Computed values

Within HSE06 ΔSCF on r2SCAN geometries, the Ga_Si-P_C associate in 4H-silicon carbide (4H polytype, charge 0, on the C site with 4 Si at 1.89 Å and the Si site with 4 C at 1.89 to 1.90 Å, atom: P with 3 Si at 2.12 to 2.13 Å and 1 Ga at 2.20 Å, part of the defect) (remark: such values missed their lab check, which had only other elements) is found to have a ΔE_B(P 2p) relative to P_Si (q = +1) of -3.92 eV.

Within HSE06 ΔSCF on r2SCAN geometries, the P_Si-P_Si associate in disilicon dinitride oxide in No. 36 (charge -2, atom: P with 3 N at 1.53 to 1.70 Å and 1 O at 1.60 Å, part of the defect) (remark: such values missed their lab check, which had only other elements) is found to have a ΔE_B(P 2p) relative to P_Si (q = +1) of -2.95 eV.

The Si_In-H_i associate in ZB indium phosphide (charge 0, atom: P with 1 Si at 2.30 Å and 3 In at 2.59 Å, 2.3 Å from the defect) was studied in r2SCAN ΔSCF (remark: such values missed their lab check, which had only other elements; one k-point can split like atoms by about 0.3 eV), where its P 2p XPS chemical shift relative to the defect-free host equals 0.28 eV, its P 2p initial-state CLS vs. defect-free bulk equals 0.25 eV and its final-state contribution to the P 2p core-level shift relative to the perfect crystal equals 0.03 eV.

V_P in zinc blende gallium phosphide (charge +3, atom: P with 4 Ga at 2.29 to 2.41 Å, 3.9 Å from the defect) was studied in r2SCAN ΔSCF (remark: such values missed their lab check, which had only other elements; one k-point can split like atoms by about 0.3 eV), where its P 2p XPS chemical shift relative to the defect-free host equals 0.95 eV, its P 2p initial-state CLS vs. defect-free bulk equals 0.96 eV and its final-state contribution to the P 2p core-level shift relative to the perfect crystal equals -0.01 eV.

As on Te's site next to P on Te's site in zinc-blende CdTe in F-43m (charge +2, atom: P with 1 As at 2.34 Å and 3 Cd at 2.50 to 2.60 Å, part of the defect) was studied in PBEsol ΔSCF on r2SCAN geometries (remark: such values missed their lab check, which had only other elements), where its ΔE_B(P 2p) relative to P_Te (q = -1) equals 1.42 eV.

Within HSE06 ΔSCF on r2SCAN geometries, the Hf_Si-P_Si associate in β-silicon nitride (charge +1, atom: P with 4 N at 1.60 to 1.66 Å, part of the defect) (remark: such values missed their lab check, which had only other elements) is found to have a ΔE_B(P 2p) relative to P_Si (q = +1) of -0.24 eV.

A P atom (bonded to 1 P at 2.36 Å and 3 In at 2.46 to 2.57 Å; bonded to the added P; 2.2 Å into the InP from the interface) at P on In's site (charge 0; 0.4 Å into the InP from the interface) in a stack of Al2O3 on the In-terminated InP(001) surface was studied in HSE06 ΔSCF (remark: atoms' shifts narrowly missed their lab check; one small model of the interface; this charge may be bound only by the small cell), where its P 2p core-level shift relative to the mean binding energy inside defect-free InP equals -0.02 eV.